DFT results

We ran r²SCAN on a Zn atom occupying an Al lattice site in ordered In$_{0.6}$Al$_{0.4}$P in C2/m (1 out of 6) and found that its substitution energy is 1.03 eV.